First-principles data

Si-I, interstitial As atom (As_{i}), charge 0, spin 1/2, about Cs symmetry, nucleus: Si with 4 Si at 2.36 to 2.39 Å, 3.04 Å from the atom with the most spin, mean of 2 alike by DD-PBE0 on HSE06 geometries (remark: the isotropic part lacks core polarization) -> isotropic ²⁹Si hyperfine coupling a -64.1 MHz, axial ²⁹Si hyperfine coupling b (A∥ = a + 2b) -1.32 MHz